Simulation summary

Within DD-PBE0 on HSE06 geometries, Zn_Ga–Zn_Ga in wurtzite GaN [P63mc] (charge -1, spin 1/2, about Cs symmetry, nucleus: Ga with 4 N at 1.93 to 1.95 Å, 1.93 Å from the atom with the most spin) (remark: the isotropic part lacks core polarization) is found to have a ⁶⁹Ga isotropic hyperfine coupling of -77.3 MHz and an axial hyperfine coupling constant b of ⁶⁹Ga (with A∥ = a + 2b) of -1.73 MHz.